Calculated properties

Ti_Si (q = 0) (7-fold site) in TiCoNi2Si2 (space group P21/m, no. 11) (24-atom cell, from the pure elements) was studied in r²SCAN-L (remark: doubtful: it includes the strain energy of another functional's geometry), where its ΔE_f equals 1.17 eV.

Vac_Nb (q = 0) in Nb2VO6 (space group P42/mnm, no. 136) (36-atom cell, from the pure elements) was studied in r²SCAN (remark: not the ground state), where its ΔE_f equals 4.68 eV.

V_Ba (q = 0) in Ba2Bi2O2Te3 (space group C2/m, no. 12) (27-atom cell, from the pure elements) was studied in PET-OMAD-S (machine-learned potential), where its ΔE_f equals 6.08 eV.

Within PET-OMAD-S (machine-learned potential), Ir_Zr (q = 0) in BaZrIr (space group P4/nmm, no. 129) (24-atom cell, from the pure elements) is found to have a ΔE_f of 1.42 eV.

Within r²SCAN, Co_B (q = 0) in Ti3Co5B2 (space group P4/mbm, no. 127) (40-atom cell, from the pure elements) (remark: doubtful) is found to have a ΔE_f of 2.16 eV.

A neutral Ga-on-Cu antisite in Pt2CuGa (space group I4/mmm) (32-atom cell, from the pure elements) was studied in r²SCAN+SOC, where its ΔE_f equals -0.41 eV.

A neutral Cr vacancy in La2CoCrO6 (space group R-3) (40-atom cell, from the pure elements) was studied in PBEsol, where its ΔE_f equals 4.12 eV.

Zr_Hf (q = 0) in Hf3Zr7Ga3Sb3 (space group P-62m, no. 189) (32-atom cell, from the pure elements) was studied in r²SCAN+D3(BJ)-ATM, where its ΔE_f equals -0.34 eV.

Within r²SCAN, C_i (q = 0) in Sr2Au4ZnGe3 (space group P-4m2, no. 115) (30-atom cell, from the pure elements) is found to have a ΔE_f of 3.11 eV.

Within r²SCAN, a neutral Ba vacancy (12-fold site) in Ba3SrTa2O9 (space group P63/m) (30-atom cell, from the pure elements) is found to have a ΔE_f of 9.51 eV.

A neutral C interstitial in Sr3MgY3S8 (space group R-3m) (30-atom cell, from the pure elements) was studied in PBEsol, where its ΔE_f equals 3.63 eV.

Within r²SCAN, V_N (q = 0) in K3H2GeNO3 (space group P-1, no. 2) (40-atom cell, from the pure elements) is found to have a ΔE_f of 3.32 eV.

Sn_Pt (q = 0) (site 1 of 2) in a sheet of SnPt3S8 (36-atom cell, from the pure elements) was studied in vdW-DF-cx (remark: doubtful: it includes the strain energy of another functional's geometry), where its ΔE_f equals -0.49 eV.

Within MACE-MPA-0 (machine-learned potential), V_Bi (q = 0) (site 2 of 2) in CsRbMg2Bi2 (space group P4mm, no. 99) (48-atom cell, from the pure elements) is found to have a ΔE_f of 2.30 eV.

H_i (q = 0) in PdCu2 (space group I4/mmm, no. 139) (27-atom cell, Pd-rich) was studied in HSE06 (remark: doubtful: it includes the strain energy of another functional's geometry), where its ΔE_f equals 0.21 eV.

Within PBEsol, Sb_Hf (q = 0) in HfSb2 (hafnium diantimonide) (space group P4/nmm, no. 129) (24-atom cell, Sb-rich) is found to have a ΔE_f of 1.07 eV.